Within r2SCAN, ordered CdSe0.5S0.5 (I41/amd) is found to have a shear modulus of elasticity of 36 GPa and a Young's modulus of elasticity of 93 GPa.
Within r2SCAN+rVV10, TlI3 (Cmcm) is found to have a density of 5.72 g/cm³, an energy above the lowest-energy combination of other phases of 49 meV per atom and a cohesion energy of 2.01 eV per atom.
Within HSEsol, N2NbSc (P63/mmc) is found to have an enthalpy of formation of -2.0 eV per atom.
Within r2SCAN+rVV10, without spin-orbit coupling, at 300 K, ordered Sr0.5Ca0.5S (R-3m) is found to have an electron density-of-states effective mass of 1.04 m_0 and a hole density-of-states effective mass of 1.39 m_0.
Within PBEsol, AuHfIn (F-43m) is found to have a cell volume per atom of 22 Å³/atom.
the (11-23) Cl4In3K surface (R3m) was studied in r2SCAN+rVV10, where its surface energy σ equals 0.3 J/m2.
Ni7Pd5 (C2/m) was studied in r2SCAN, where its enthalpy of formation equals 0.1 eV per atom.
Within r2SCAN+rVV10, the (121) Cl4CuNd surface (I41/a) is found to have a surface energy σ of 0.4 J/m2.
Within HSE06, ordered GaSb0.1P0.9 (Cm) is found to have a calculated Eg of 1.3 eV.
Be14Cu6Sc6Zn3 (R-3m) was studied in r2SCAN, where its bulk modulus K equals 112 GPa.
ordered Li2MgGe0.5Si1.5Te2S4 (P1) was studied in r2SCAN, where its cell volume per atom equals 24 Å³/atom.
Within r2SCAN+rVV10, wurtzite-derived Mg2SbN3 (Cmc21) is found to have a density of 4.38 g/cm³, an energy above the lowest-energy combination of other phases of 28 meV per atom and a cohesion energy of 4.05 eV per atom.
Within r2SCAN, Fe10Si3Te3 (P21/m) is found to have a cell volume per atom of 17 Å³/atom.
Within r2SCAN, C3NbV5 (C2/m) is found to have an enthalpy of formation of -0.5 eV per atom.
sodium orthotantalate (Na3TaO4) (C2/m) (elements: metals) was studied in r2SCAN, where its lowest formation energy of an AB + BA antisite defect pair equals 2.38 eV.
B15Cu16LuS32 (P-4) was studied in B3LYP, where its density equals 4.03 g/cm³ and its energy above the lowest-energy combination of other phases equals 94 meV per atom.
CuGeInSe4 (I-4) was studied in r2SCAN+rVV10, where its shear modulus of elasticity equals 20 GPa and its Young's modulus of elasticity equals 52 GPa.
CuIn11W12O48 (P1) was studied in HSE06, where its enthalpy of formation equals -1.8 eV per atom.
La5Pt2Bi5 (P-3m1) was studied in r2SCAN+D4, where its cell volume per atom equals 32 Å³/atom.
Al2C3MgSi (Pmmn) was studied in r2SCAN, where its density equals 3.08 g/cm³ and its cohesion energy equals 5.37 eV per atom.
the (103) ordered Hf0.5Zr0.5Os2Si surface (P4/mmm) was studied in r2SCAN, where its surface energy σ equals 2.6 J/m2.
the (30-31) D019 AlLa3 surface was studied in r2SCAN, where its surface energy σ equals 0.8 J/m2.
Within r2SCAN, the (011) CuGa7Gd8O24 surface (P21/c) (remark: may be polar) is found to have a surface energy σ of 1.5 J/m2.
Ba3CrN3 (P63/m) was studied in r2SCAN, where its bulk modulus K equals 34 GPa.
Within r2SCAN, the (100) surface of Bi2MgS4 (Pnma) is found to have an ionisation energy of 5.5 eV.
B12Hg2Ta3Ti4 (R-3m) was studied in r2SCAN, where its enthalpy of formation equals -0.8 eV per atom.
Within r2SCAN, the (001) B2C2Pr surface (P4/mbm) is found to have a work function φ of 2.6 eV.
LaMoS12Ta3W2 (P-1) was studied in r2SCAN+rVV10, where its enthalpy of formation equals -1.3 eV per atom.
GdLi2N3Si (C2/m) was studied in HSE06, where its calculated Eg equals 3.1 eV.
AlBaHfLaO6 (R3) was studied in r2SCAN, where its net magnetic moment μ equals 0.0 μB/atom.
Within r2SCAN, ordered Ta0.5Nb0.5C (Fd-3m) is found to have an enthalpy of formation of -0.7 eV per atom.
Within r2SCAN, the (210) IrMgNbZn surface (F-43m) is found to have a surface energy σ of 1.9 J/m2.